Sc2AgF8 (C2/m) / PET-MAD-S 1.6 (machine-learned potential) / Hill shear modulus: 37.05 GPa / Young's modulus (Voigt–Reuss–Hill average): 95.78 GPa / Poisson's ratio νH in the Hill approximation: 0.293 / polycrystalline longitudinal sound velocity: 5.508 km/s / isotropic aggregate VS: 2.982 km/s / Debye temperature derived from elastic moduli: 424.9 K
Ag2ZnSiS2Se2 (C2) / MACE-MPA-0 (machine-learned potential) / Hill shear modulus: 16.15 GPa / Young's modulus (Voigt–Reuss–Hill average): 43.81 GPa / Poisson's ratio νH in the Hill approximation: 0.356 / polycrystalline longitudinal sound velocity: 3.899 km/s / isotropic aggregate VS: 1.844 km/s / Debye temperature derived from elastic moduli: 216.6 K
Lu2IClBr4 (P1) / PET-OMat-S+D3(BJ) (machine-learned potential) / Hill shear modulus: 6.23 GPa / Young's modulus (Voigt–Reuss–Hill average): 15.95 GPa / Poisson's ratio νH in the Hill approximation: 0.280
ordered In0.5Al0.5Sb (Pmm2) / PBEsol / Hill shear modulus: 24.51 GPa / Young's modulus (Voigt–Reuss–Hill average): 62.89 GPa / Poisson's ratio νH in the Hill approximation: 0.283 / Vickers hardness predicted by an empirical model: 3.701 GPa / polycrystalline longitudinal sound velocity: 4.014 km/s
Rb2TaSCl5 (I4mm) / PET-OMAD-S (machine-learned potential) / Hill shear modulus: 6.17 GPa / Young's modulus (Voigt–Reuss–Hill average): 15.94 GPa / c11: 25.04 GPa / c12: 6.15 GPa / c13: 8.97 GPa / c33: 17.29 GPa
LaIrGa3 (I4mm) / MACE-MPA-0 (machine-learned potential) / Hill shear modulus: 26.44 GPa / Young's modulus (Voigt–Reuss–Hill average): 70.98 GPa / c11: 101.7 GPa / c12: 39.72 GPa / c13: 75.63 GPa / c33: 130.5 GPa
Mg2Ge2PBi2As (C2) / MACE-MPA-0+D3(BJ) (machine-learned potential) (remark: doubtful: it relaxed to a cell whose proportions differ from the given one's by over 8%) / Hill shear modulus: 6.91 GPa / Young's modulus (Voigt–Reuss–Hill average): 19.67 GPa / highest zone-center phonon frequency of the computed cell: 366.4 cm-1 / Poisson's ratio νH in the Hill approximation: 0.423 / polycrystalline longitudinal sound velocity: 3.075 km/s / isotropic aggregate VS: 1.123 km/s
dihafnium sulfide (P63/mmc) / PET-OMAD-S (machine-learned potential) / Hill shear modulus: 67.88 GPa / Young's modulus (Voigt–Reuss–Hill average): 172.2 GPa / c11: 181.3 GPa / c12: 78.07 GPa / c13: 89.70 GPa / c33: 255.6 GPa
AuAlS2 (Pccm) / PET-OMat-S+D3(BJ) (machine-learned potential) / Hill shear modulus: 16.46 GPa / Young's modulus (Voigt–Reuss–Hill average): 41.40 GPa / Poisson's ratio νH in the Hill approximation: 0.258
Rb3NbSe3Te (R3m) / MACE-MPA-0 (machine-learned potential) / Hill shear modulus: 5.09 GPa / Young's modulus (Voigt–Reuss–Hill average): 13.77 GPa / c11: 17.35 GPa / c12: 12.99 GPa / c13: 13.33 GPa / c33: 31.00 GPa
Ba2PI (P-3m1) / PET-OMat-S (machine-learned potential) / Hill shear modulus: 11.62 GPa / Young's modulus (Voigt–Reuss–Hill average): 29.80 GPa / c11: 40.85 GPa / c12: 17.64 GPa / c13: 10.08 GPa / c33: 48.21 GPa
BaSrZnAg (F-43m) / PET-OMat-S (machine-learned potential) / Hill shear modulus: 13.99 GPa / Young's modulus (Voigt–Reuss–Hill average): 35.05 GPa / c11: 41.13 GPa / c12: 14.80 GPa / c44: 14.58 GPa / Poisson's ratio νH in the Hill approximation: 0.252